DFT results

We ran r2SCAN meta-GGA on MgGa2O4 (Cm) and found that its n-type DOS effective mass is 0.29 m_0, its effective density of states in the conduction band at 300 K is 4e+18 cm⁻³, its spacing of the two lowest CBs is 1.12 eV, its hole mass is 5.8 m_0, its hole DOS effective mass is 12 m_0 and its effective valence band density of states (300 K) is 1e+21 cm⁻³.

When Ca7SBr12 (R-3, No. 148) is calculated with r2SCAN+rVV10, the me* (∥ ab) is 0.78 m_0 and the me*[001] is 0.94 m_0.